Calculated properties

r²SCAN predicts that Ba5Ge2Sb [I4/mcm] has a first-neighbor distance r(Ge–Ge) of 2.72 Å, a Ba–Ge nearest-neighbor distance of 3.42 Å and a Ba–Sb nearest-neighbor distance of 3.72 Å.